First-principles data

r²SCAN with spin–orbit coupling run on monoclinic Ta2PtSe7 (space group C2/m), CB electrons (remark: The undoped crystal's own electrons and holes change the coefficient by 10 μV/K or more up to 10²⁰ per cm³ at 300 K, up to 10²¹ at 600 K and up to 10²¹ at 900 K, and the second set's often at heavier doping and lower temperature too. Those values hang on the overlap, and on giving electrons and holes the same relaxation time. r2SCAN can close a real gap. HSE06 gives these bands no gap) finished: max. power factor/τ (T = 300 K) = 2.1 ×10¹⁰ W/(m K² s), max. power factor/τ (T = 600 K) = 3.5 ×10¹⁰ W/(m K² s), max. power factor/τ (T = 900 K) = 3.9 ×10¹⁰ W/(m K² s)
r²SCAN+rVV10 run on monoclinic BaGdCl5 (space group C2/c) finished: u_rms(Ba) along a at 298 K = 0.117 Å, rms displacement of Ba along the b axis at 298 K = 0.115 Å, square root of the c-axis mean-square displacement (MSD) of Ba at 298 K = 0.139 Å, u_rms(Gd) along a at 298 K = 0.105 Å, rms displacement of Gd along the b axis at 298 K = 0.096 Å, square root of the c-axis mean-square displacement (MSD) of Gd at 298 K = 0.096 Å
r²SCAN run on Sr3Ga2P4 (space group C2/c) finished: specific isochoric heat capacity c_v at T = 298 K = 0.395 J/(g K)
r²SCAN run on tetragonal Sc2Au2Sn (space group P4/mbm) (remark: has imaginary modes) finished: most negative phonon frequency = -55 1/cm, upper limit of the phonon spectrum = 247 1/cm